First-principles data

| compound | functional | remark | result |
|---|---|---|---|
| β-AlIn0.25Ga0.75O3/β-In0.25Ga1.75O3 heterojunction, coherently strained to (001)-oriented β-AlIn0.25Ga0.75O3 | a dielectric-dependent hybrid + spin-orbit coupling | - | conduction band discontinuity ΔEc (positive if higher in β-In0.25Ga1.75O3) -0.714 eV; computed energy gap of β-AlIn0.25Ga0.75O3 5.75 eV; computed energy gap of β-In0.25Ga1.75O3 4.90 eV |
| GaSb/Cd0.3125Mg0.6875Se on GaSb(110) | HSE06 + spin-orbit coupling | this method failed a lab check: barrier for electrons | conduction band discontinuity ΔEc (positive if higher in Cd0.3125Mg0.6875Se) -0.160 eV |
| K0.5Ag0.5Ta0.5Nb0.5O3/Ba0.5Pb0.5TiO3 heterojunction, coherently strained to (001)-oriented SrTiO3 | a dielectric-dependent hybrid + spin-orbit coupling | this method failed a lab check: barrier for electrons | conduction band discontinuity ΔEc (positive if higher in Ba0.5Pb0.5TiO3) 0.138 eV |
| In0.4375Al0.5625As0.75Sb0.25/In0.4375Al0.5625As0.25Sb0.75 heterojunction, coherently strained to (001)-oriented InAs | HSE06 + spin-orbit coupling | - | conduction band discontinuity ΔEc (positive if higher in In0.4375Al0.5625As0.25Sb0.75) 0.405 eV; valence band discontinuity ΔEv (positive if higher in In0.4375Al0.5625As0.75Sb0.25) -0.332 eV; computed energy gap of In0.4375Al0.5625As0.75Sb0.25 1.02 eV; computed energy gap of In0.4375Al0.5625As0.25Sb0.75 1.09 eV |
| GaAs/Al0.6875Ga0.3125As0.3125P0.6875 on GaAs(001) | HSE06 + spin-orbit coupling | - | conduction band discontinuity ΔEc (positive if higher in Al0.6875Ga0.3125As0.3125P0.6875) -0.0562 eV; valence band discontinuity ΔEv (positive if higher in GaAs) 0.598 eV; computed energy gap of GaAs 1.30 eV; computed energy gap of Al0.6875Ga0.3125As0.3125P0.6875 1.85 eV |
| ZnS0.8125Te0.1875/zinc selenide heterojunction, coherently strained to (001)-oriented ZnSe | HSE06 + spin-orbit coupling | - | conduction band discontinuity ΔEc (positive if higher in ZnSe) -0.0888 eV; valence band discontinuity ΔEv (positive if higher in ZnS0.8125Te0.1875) 0.0969 eV; computed energy gap of ZnS0.8125Te0.1875 2.32 eV; computed energy gap of ZnSe 2.32 eV |
| aluminum antimonide/zinc telluride heterojunction, coherently strained to (110)-oriented AlSb | HSE06 + spin-orbit coupling | this method failed a lab check: barrier for electrons | conduction band discontinuity ΔEc (positive if higher in ZnTe) -0.0759 eV |
| Al0.6875Ga0.3125P0.625Sb0.375/aluminum arsenide heterojunction, coherently strained to (001)-oriented GaAs | HSE06 + spin-orbit coupling | - | conduction band discontinuity ΔEc (positive if higher in AlAs) -0.0624 eV; valence band discontinuity ΔEv (positive if higher in Al0.6875Ga0.3125P0.625Sb0.375) 0.625 eV; computed energy gap of Al0.6875Ga0.3125P0.625Sb0.375 1.41 eV; computed energy gap of AlAs 1.97 eV |
| ZnO/Mg0.3125Cd0.125Zn0.5625O on ZnO(0001) | HSE06 + spin-orbit coupling | - | conduction band discontinuity ΔEc (positive if higher in Mg0.3125Cd0.125Zn0.5625O) 0.0973 eV; computed energy gap of ZnO 2.47 eV; computed energy gap of Mg0.3125Cd0.125Zn0.5625O 2.69 eV |
| AlAs0.1875Sb0.8125/GaSb on GaSb(110) | HSE06 + spin-orbit coupling | - | conduction band discontinuity ΔEc (positive if higher in GaSb) -0.352 eV; valence band discontinuity ΔEv (positive if higher in AlAs0.1875Sb0.8125) -0.544 eV; computed energy gap of AlAs0.1875Sb0.8125 1.49 eV; computed energy gap of GaSb 0.593 eV |
| Zn0.125Cd0.5625Mg0.3125S/Zn0.5625Cd0.375Mg0.0625S heterojunction, coherently strained to (001)-oriented Hg0.0625Mg0.9375S | HSE06 + spin-orbit coupling | - | conduction band discontinuity ΔEc (positive if higher in Zn0.5625Cd0.375Mg0.0625S) 0.130 eV; valence band discontinuity ΔEv (positive if higher in Zn0.125Cd0.5625Mg0.3125S) -0.243 eV; computed energy gap of Zn0.125Cd0.5625Mg0.3125S 2.81 eV; computed energy gap of Zn0.5625Cd0.375Mg0.0625S 2.70 eV |
| AlAs0.1875P0.8125/AlAs0.625P0.375 heterojunction, coherently strained to (001)-oriented AlAs0.1875P0.8125 | HSE06 + spin-orbit coupling | - | conduction band discontinuity ΔEc (positive if higher in AlAs0.625P0.375) 0.0572 eV; valence band discontinuity ΔEv (positive if higher in AlAs0.1875P0.8125) -0.319 eV; computed energy gap of AlAs0.1875P0.8125 2.15 eV; computed energy gap of AlAs0.625P0.375 1.88 eV |
| GaAs/In0.1875Ga0.8125As on GaAs(001) | HSE06 + spin-orbit coupling | - | conduction band discontinuity ΔEc (positive if higher in In0.1875Ga0.8125As) -0.192 eV; valence band discontinuity ΔEv (positive if higher in GaAs) -0.0780 eV; computed energy gap of GaAs 1.30 eV; computed energy gap of In0.1875Ga0.8125As 1.03 eV |
| aluminum arsenide/aluminum phosphide heterojunction, coherently strained to (001)-oriented AlAs0.3125P0.6875 | HSE06 + spin-orbit coupling | - | conduction band discontinuity ΔEc (positive if higher in AlP) -0.232 eV; valence band discontinuity ΔEv (positive if higher in AlAs) 0.586 eV; computed energy gap of AlAs 1.77 eV; computed energy gap of AlP 2.13 eV |
| Al0.3125Ga0.6875N/In0.0625Al0.4375Ga0.5N heterojunction, coherently strained to (0001)-oriented GaN | HSE06 + spin-orbit coupling | - | conduction band discontinuity ΔEc (positive if higher in In0.0625Al0.4375Ga0.5N) -0.0217 eV; computed energy gap of Al0.3125Ga0.6875N 3.80 eV; computed energy gap of In0.0625Al0.4375Ga0.5N 3.83 eV |
| gallium arsenide/In0.8125Ga0.1875P heterojunction, coherently strained to (110)-oriented GaAs | HSE06 + spin-orbit coupling | - | conduction band discontinuity ΔEc (positive if higher in In0.8125Ga0.1875P) -0.0301 eV; valence band discontinuity ΔEv (positive if higher in GaAs) 0.290 eV; computed energy gap of GaAs 1.30 eV; computed energy gap of In0.8125Ga0.1875P 1.56 eV |
| Hg0.0625Cd0.75Mg0.1875Se/Hg0.4375Cd0.5625S on Hg0.5625Cd0.4375S(001) | HSE06 + spin-orbit coupling | - | conduction band discontinuity ΔEc (positive if higher in Hg0.4375Cd0.5625S) -0.520 eV; valence band discontinuity ΔEv (positive if higher in Hg0.0625Cd0.75Mg0.1875Se) 0.227 eV; computed energy gap of Hg0.0625Cd0.75Mg0.1875Se 1.56 eV; computed energy gap of Hg0.4375Cd0.5625S 1.26 eV |
| Al0.4375Ga0.5625Sb/aluminum antimonide heterojunction, coherently strained to (001)-oriented In0.3125Ga0.6875Sb | HSE06 + spin-orbit coupling | - | conduction band discontinuity ΔEc (positive if higher in AlSb) 0.200 eV; valence band discontinuity ΔEv (positive if higher in Al0.4375Ga0.5625Sb) 0.293 eV; computed energy gap of Al0.4375Ga0.5625Sb 0.914 eV; computed energy gap of AlSb 1.41 eV |
| CdSe/Hg0.25Zn0.3125Cd0.4375Se0.8125Te0.1875 on Zn0.125Cd0.875Se(001) | HSE06 + spin-orbit coupling | - | conduction band discontinuity ΔEc (positive if higher in Hg0.25Zn0.3125Cd0.4375Se0.8125Te0.1875) -0.0533 eV; valence band discontinuity ΔEv (positive if higher in CdSe) -0.322 eV; computed energy gap of CdSe 1.37 eV; computed energy gap of Hg0.25Zn0.3125Cd0.4375Se0.8125Te0.1875 0.999 eV |
| Si0.21875Ge0.78125/Si0.71875Ge0.28125 heterojunction, coherently strained to (110)-oriented Si0.875Sn0.125 | HSE06 + spin-orbit coupling | - | conduction band discontinuity ΔEc (positive if higher in Si0.71875Ge0.28125) -0.294 eV; valence band discontinuity ΔEv (positive if higher in Si0.21875Ge0.78125) 0.376 eV; computed energy gap of Si0.21875Ge0.78125 0.875 eV; computed energy gap of Si0.71875Ge0.28125 0.957 eV |
| Hg0.5Zn0.5Se/Zn0.5Cd0.5Se heterojunction, coherently strained to (001)-oriented InP | HSE06 + spin-orbit coupling | - | conduction band discontinuity ΔEc (positive if higher in Zn0.5Cd0.5Se) 0.619 eV; valence band discontinuity ΔEv (positive if higher in Hg0.5Zn0.5Se) 0.287 eV; computed energy gap of Hg0.5Zn0.5Se 0.845 eV; computed energy gap of Zn0.5Cd0.5Se 1.75 eV |
| InSb/InAs0.25Sb0.75 on InAs0.25Sb0.75(001) | HSE06 + spin-orbit coupling | a layer has next to no gap | conduction band discontinuity ΔEc (positive if higher in InAs0.25Sb0.75) -0.317 eV; valence band discontinuity ΔEv (positive if higher in InSb) 0.160 eV; computed energy gap of InSb 0.106 eV; computed energy gap of InAs0.25Sb0.75 -0.0507 eV |
| Al0.1875Ga0.8125P/Al0.5Ga0.5P heterojunction, coherently strained to (001)-oriented Al0.1875Ga0.8125P | HSE06 + spin-orbit coupling | - | conduction band discontinuity ΔEc (positive if higher in Al0.5Ga0.5P) -0.204 eV; valence band discontinuity ΔEv (positive if higher in Al0.1875Ga0.8125P) 0.182 eV; computed energy gap of Al0.1875Ga0.8125P 2.24 eV; computed energy gap of Al0.5Ga0.5P 2.22 eV |
| AlAs0.6875P0.3125/gallium arsenide heterojunction, coherently strained to (001)-oriented GaAs | HSE06 + spin-orbit coupling | - | conduction band discontinuity ΔEc (positive if higher in GaAs) 0.0624 eV; valence band discontinuity ΔEv (positive if higher in AlAs0.6875P0.3125) -0.688 eV; computed energy gap of AlAs0.6875P0.3125 1.93 eV; computed energy gap of GaAs 1.30 eV |